Calculations on Sc₄AsSbPBi in P2/m with r²SCAN+rVV10 (remark: doubtful: it includes the strain energy of another functional's geometry) yield a mixing enthalpy with respect to P2/m Sc₄AsSb₂Bi and P2/m Sc₄AsP₂Bi of 76.56 meV atom⁻¹.